According to vdW-DF3-opt2, BaCaPd (space group P2₁/m) has a calculated band gap of 0.0 eV. According to DD-RSH-CAM, yttrium sesquitelluride (Y₂Te₃) (space group Fddd) has a calculated band gap of 1.4 eV. According to MN15-L, Mn₂PtNi₉ (space group P3̄m1) has a calculated band gap of 0.0 eV. At the WC level, LaAgSi (space group I4̄m2) shows a calculated band gap of 0.0 eV. According to HSE06 hybrid DFT, Pb₃CdSnS₅ (space group R3m) has a calculated band gap of 0.8 eV. At the SCAN+rVV10 level, AlB₃As₄ (space group R3m) shows a calculated band gap of 0.2 eV. At the MN15 level, CsRbLi₄BiSb (space group Pmm2) (external pressure of 4 GPa) shows a calculated band gap of 2.2 eV. At the GW (G0W0 from r2SCAN) level, magnesium carbonate (MgCO₃) (space group P321) (+1% axial strain in the [0001] direction) shows a calculated band gap of 8.4 eV. At the HSE06 hybrid DFT level, Sc2InGa2N5 (space group I4mm) shows a calculated band gap of 1.7 eV. At the DFT (PBEsol) level, Ti₃Pd₅ (space group P4/mmm) ((110) in-plane biaxial strain of -0.8%) shows a calculated band gap of 0.0 eV. At the mBEEF level, Sc₆NiRu₂Ir₃ (space group C2/m) (+3% axial strain in the [010] direction) shows a calculated band gap of 0.0 eV. At the DD-RSH-CAM level, CdZn₅O₆ (space group P31m) shows a calculated band gap of 3.4 eV. According to DFT-LDA, Lu₂Mg (space group P6₃/mmc) (at the lattice parameters of Lu₂In) has a calculated band gap of 0.0 eV. According to HSE06 hybrid DFT, SiGe₈C (space group R3m) has a calculated band gap of 0.0 eV. According to PBEsol+DMFT, Ni₂InSb (space group P6̄m2) has a calculated band gap of 0.0 eV. Measurements on CuAlSe2 (I-42d) at ambient pressure find a band gap of 2.7 eV. At the HSE06+D3(BJ) level, copper aluminium diselenide (CuAlSe₂) (space group Pm) (external pressure of 0.5 GPa) shows a calculated band gap of 2.0 eV. According to vdW-DF3-opt2, ordered AlP₀.₈As₀.₂ (space group Imm2) (external pressure of 8 GPa) has a calculated band gap of 1.2 eV. According to PBEsol+DMFT, LaCoSi (space group P4/nmm) has a calculated band gap of 0.0 eV. According to HSE06 hybrid DFT, Ba₂SrTl₂AsP₃ (space group Cm) (at the lattice parameters of Ba₂SrIn₂AsP₃) has a calculated band gap of 0.4 eV. According to r2SCAN meta-GGA, Cu2ZnSiSe2Te2 (space group Fmm2) (-2% uniaxial strain along [001]) has a calculated band gap of 0.3 eV. According to PBEsol+D3(BJ), ordered ZnS₀.₈Se₀.₂ (space group R3m) has a calculated band gap of 1.4 eV. At the HSE06 hybrid DFT level, TaSn3S5Se3 (space group Pm) shows a calculated band gap of 0.0 eV. According to rSCAN, GaAlNP (space group P3m1) (-2.25% axial strain in the [112̄0] direction) has a calculated band gap of 0.0 eV. According to HSE06 hybrid DFT, Pb₄Zn₂SnTe₇ (space group R3m) has a calculated band gap of 0.0 eV.